Computed values

Formula & Symmetry & Case & Method & Remark & Highest optical phonon frequency at Γ [cm^-1] \\
\hline
γ-CuTi-type AgTi & - & - & DFT (PBEsol) & without LO-TO splitting & 301 \\
MoTeSe & - & isolated sheet & DFT (r2SCAN) & without LO-TO splitting & 325 \\
RhCo2 & C2/m & - & MACE-MPA-0 (machine-learned potential) & without LO-TO splitting & 243 \\
KLaCr2O6 & P4/mmm & at 8 GPa & PET-OMat-S (machine-learned potential) & without LO-TO splitting & 576 \\